{"compound": "YHfCu4", "space_group": "P4/mmm, No. 123", "method": "SevenNet-l3i5 (machine-learned potential)", "polycrystalline shear modulus in the Voigt-Reuss-Hill approximation [GPa]": 32.44, "isotropic Young's modulus in the Voigt–Reuss–Hill (VRH) scheme [GPa]": 88.53, "elastic modulus C11 [GPa]": 127.3, "elastic modulus C12 [GPa]": 97.16, "elastic modulus C13 [GPa]": 92.52, "elastic modulus C33 [GPa]": 169.9}
{"compound": "KLaHf2O6", "space_group": "C2/m, No. 12", "method": "PBEsol", "polycrystalline shear modulus in the Voigt-Reuss-Hill approximation [GPa]": 35.54, "isotropic Young's modulus in the Voigt–Reuss–Hill (VRH) scheme [GPa]": 94.29, "ν_VRH": 0.327, "aggregate compressional wave velocity V_P [km/s]": 4.931, "transverse sound velocity v_t of the polycrystalline aggregate [km/s]": 2.503, "θ_D from the mean sound velocity [K]": 316.0}
{"compound": "Rb2PdF3Br", "space_group": "Amm2, No. 38", "method": "PBEsol", "polycrystalline shear modulus in the Voigt-Reuss-Hill approximation [GPa]": 9.38, "isotropic Young's modulus in the Voigt–Reuss–Hill (VRH) scheme [GPa]": 24.04, "ν_VRH": 0.282, "aggregate compressional wave velocity V_P [km/s]": 2.654, "transverse sound velocity v_t of the polycrystalline aggregate [km/s]": 1.463}
{"compound": "HgZnCdSSe2", "space_group": "P1, No. 1", "method": "PBEsol", "remark": "doubtful: it relaxed to a cell whose proportions differ from the given one's by over 8%", "polycrystalline shear modulus in the Voigt-Reuss-Hill approximation [GPa]": 19.33, "isotropic Young's modulus in the Voigt–Reuss–Hill (VRH) scheme [GPa]": 52.25, "formation energy referenced to the Cm phases of HgZn2SSe2 and HgCd2SSe2 [meV atom⁻¹]": 0.479, "ν_VRH": 0.352, "aggregate compressional wave velocity V_P [km/s]": 3.673, "transverse sound velocity v_t of the polycrystalline aggregate [km/s]": 1.756}
{"compound": "Pt3Zn2", "space_group": "R-3m, No. 166", "method": "SevenNet-l3i5 (machine-learned potential)", "polycrystalline shear modulus in the Voigt-Reuss-Hill approximation [GPa]": 49.95, "isotropic Young's modulus in the Voigt–Reuss–Hill (VRH) scheme [GPa]": 136.6, "elastic modulus C11 [GPa]": 240.7, "elastic modulus C12 [GPa]": 135.7, "elastic modulus C13 [GPa]": 120.1, "elastic modulus C33 [GPa]": 312.3}
{"compound": "NbVC", "space_group": "C2/m, No. 12", "method": "PET-OMAD-S (machine-learned potential)", "remark": "doubtful: the cell is unstable against strain in DFT", "polycrystalline shear modulus in the Voigt-Reuss-Hill approximation [GPa]": 90.54, "isotropic Young's modulus in the Voigt–Reuss–Hill (VRH) scheme [GPa]": 236.4, "ν_VRH": 0.306, "aggregate compressional wave velocity V_P [km/s]": 6.796, "transverse sound velocity v_t of the polycrystalline aggregate [km/s]": 3.596, "θ_D from the mean sound velocity [K]": 518.1}
{"compound": "RuRh2Pd", "space_group": "R-3m", "method": "MACE-MPA-0 (machine-learned potential)", "polycrystalline shear modulus in the Voigt-Reuss-Hill approximation [GPa]": 122.9, "isotropic Young's modulus in the Voigt–Reuss–Hill (VRH) scheme [GPa]": 316.9, "elastic modulus C11 [GPa]": 458.6, "elastic modulus C12 [GPa]": 159.8, "elastic modulus C13 [GPa]": 137.2, "elastic modulus C33 [GPa]": 471.0}
{"compound": "FeNi3B2", "space_group": "Fmm2, No. 42", "method": "PET-OMat-S (machine-learned potential)", "polycrystalline shear modulus in the Voigt-Reuss-Hill approximation [GPa]": 97.32, "isotropic Young's modulus in the Voigt–Reuss–Hill (VRH) scheme [GPa]": 257.9, "largest normal-mode wavenumber at the simulation cell's Brillouin-zone center [cm^-1]": 492.4, "ν_VRH": 0.325, "aggregate compressional wave velocity V_P [km/s]": 6.865, "transverse sound velocity v_t of the polycrystalline aggregate [km/s]": 3.495}